First-principles data

* LiMoS2 (No. 2), neutral V_Mo, Mo-rich regime: r2SCAN+rVV10 formation energy 2.7 eV
* Na5GdMo4O16 (No. 88), neutral V_Mo, Mo-rich regime: DFT (r2SCAN) formation energy 12.0 eV
* RbCuSe4 (No. 19), neutral V_Cu, Cu-rich regime: DFT (r2SCAN) formation energy 1.1 eV
* ZnNi9O10 (No. 2), neutral V_Ni, Ni-rich regime: r2SCAN+U formation energy 3.6 eV
* BaLaMgRuO6 (No. 82), neutral V_La, La-rich regime: DFT (r2SCAN) formation energy 11.0 eV
* ZnTiN2 (Pna21), neutral Zn vacancy, Zn-rich: DFT (r2SCAN) formation energy 5.3 eV
* Ga2ZrCl6 (No. 14), neutral V_Zr, Zr-rich regime: r2SCAN+rVV10 formation energy 3.9 eV
* Sm2InTe (Cmcm), neutral In vacancy, In-rich: r2SCAN+rVV10 formation energy 2.7 eV